Computed values

* initially clean Al(110) surface with Cl at a coverage of 4.4 × 10¹⁴ cm⁻², recoil ejection of Al from the surface, out-of-plane outward kick to Al, recoil energy 10.26 eV, surface bonds 7 Al-Al and 2 Al-Cl, 2.12 Å below the highest atom, 0.90 nm² cell, T 0 K, one MD run: r²SCAN molecular dynamics normal kinetic energy of the Al atom at 86.51 fs 1.08 eV, normal kinetic energy of the Al atom at 106.32 fs 0.97 eV, normal kinetic energy of the Al atom at 123.97 fs 0.82 eV, normal kinetic energy of the Al atom at 147.08 fs 0.61 eV